DFT results

A Zn atom (bonded to 4 O; 3.27 Å from the defect) at interstitial H (charge -1; as H on metal; nearest metals Zn at 1.6 Å, Zn at 1.8 Å, Ga at 2.9 Å, Zn at 3.2 Å and Zn at 3.3 Å) in amorphous ternary oxide containing gallium and zinc in a mole ratio of 1 to 1 was studied in r2SCAN meta-GGA (remark: such values missed their lab check; a learned potential made the glass; usually not the lowest form at this charge), where its quadrupole coupling C_Q of ⁶⁷Zn equals 41.8 MHz and its field-gradient asymmetry η equals 0.50.
A Zn atom (bonded to 5 O; to 4 O without the defect; 3.03 Å from the defect) at interstitial H (charge -1; as a hydroxyl; nearest metals Zn at 2.4 Å, Zn at 2.4 Å, Zn at 2.7 Å, Zn at 2.7 Å and Zn at 3.0 Å) in amorphous ternary oxide containing indium and zinc in a mole ratio of 1 to 5 was studied in LAK on r2SCAN geometries (remark: such values missed their lab check; a learned potential made the glass; it may ionize in a larger cell; metals trap two of the electrons, and in HSE06 such forms are almost never as stable as charge +1; includes a lasting rearrangement of the glass; the sign means little, as η is near 1), where its quadrupole coupling C_Q of ⁶⁷Zn equals -12.7 MHz.